Calculated properties

compound & symmetry & case & theory & remark & result \\
\hline
CuLuSi (11-20) surface & #194 & 8.1 Å film & DFT (r2SCAN) & - & E$_{surf}$ 1.81 J m⁻² \\
In$_{5}$Y$_{4}$Ba (110) surface & #123 & 8.0 Å film & hybrid DFT (HSE06) & doubtful: it includes the strain energy of another functional's geometry & E$_{surf}$ 0.79 J m⁻² \\
GaNiO$_{3}$ & - & film, in (001) orientation,, about 9 Å thick ({0001} on the underlying hexagonal axes), with Sc for the outermost Ga & SCAN+rVV10 & - & total magnetic moment per atom 0.20 μB per atom \\
AuRhNb (110) surface & #107 & 7.1 Å film & hybrid DFT (HSE06) & - & work function 4.88 eV \\